DFT results

Within r2SCAN ΔSCF on r2SCAN+rVV10 geometries, a C atom (bonded to H and 2 N; C-N 1.32 to 1.33 Å) of intact adsorbed 1,2,4-triazole on amorphous SiO2 with a surface fluorine density of 4.1 nm⁻² (adsorbed at a surface density of 0.69 × 10¹⁴ per cm²) (remark: its lab check passed, but had no case like this; one small patch, and a learned potential made the glass; the surface is metastable, as it has a lower form) is found to have a C 1s core ionization energy (relative to the vacuum level of the surface with no adsorbate, calibrated using one experimental peak) of 293.67 eV.
A C atom (bonded to H and 2 C, and to 3 Ru of the surface; one of 2 alike) of intact adsorbed NiCp2 on uncovered (0001) face of ruthenium (adsorbed at a surface density of 0.99 × 10¹⁴ per cm²) was studied in r2SCAN ΔSCF on r2SCAN+rVV10 geometries (remark: its lab check passed, but had no case like this; partly dissociated, with a bond stretched by over 18%), where its C 1s core-level binding energy relative to E_F (calibrated against one experimental peak) equals 284.64 eV.